Computed values

| Formula | Space group | System | Theory | Remark | Substitutional energy [eV] |
|---|---|---|---|---|---|
| SrPd12 | Immm | Ag substituting for Pd (site 2 of 3), 1 in 24 | PET-OMat-S (machine-learned potential) | - | -0.2 |
| Al2 Fe1 Hf2 Ir2 Mn1 | P$\bar{4}$m2 | point defect Zn$_\text{Mn}$, 1 in 4 | r²SCAN | - | -0.1 |
| Hf2Zn | I4/mmm | Ti substituting for Hf, 1 in 18 | HSE | - | 0.2 |
| chalcopyrite magnesium silicon arsenide | - | point defect Sc$_\text{Mg}$, 1 in 16 | r²SCAN+rVV10 | doubtful: it includes the strain energy of another functional's geometry | 0.3 |
| Co3 Si1 | P6$_3$/mmc | point defect Ti$_\text{Si}$, 1 in 6 | PET-OMat-S (machine-learned potential) | - | 0.2 |
| CaSiN2 | Pna21 | S substituting for N (site 2 of 2), 1 in 16 | r²SCAN | - | 2.8 |
| La3Y2ScTe6 | P-1 | S substituting for Te (next to 3 La, 1 Sc and 2 Y), 1 in 18 | HSE | - | -1.2 |
| LaPdZn11 | P-1 | In substituting for Zn (next to 1 Pd and 9 Zn), 1 in 22 | HSE | - | 0.1 |
| As2 C2 Mn1 Ti3 | P3m1 | point defect N$_\text{C}$ (next to 3 Mn and 3 Ti), 1 in 8 | HSE | doubtful: it includes the strain energy of another functional's geometry | -1.4 |
| spinel CdIn2O4 | Fd-3m | Co substituting for In, 1 in 8 | r²SCAN | - | 1.9 |
| Co1 Ge4 Ni1 | Fmmm | point defect Si$_\text{Ge}$, 1 in 16 | r²SCAN | - | -0.2 |
| As1 Cu1 Pd6 | C2/m | point defect Au$_\text{Cu}$, 1 in 4 | r²SCAN+SOC | doubtful: it includes the strain energy of another functional's geometry | 0.9 |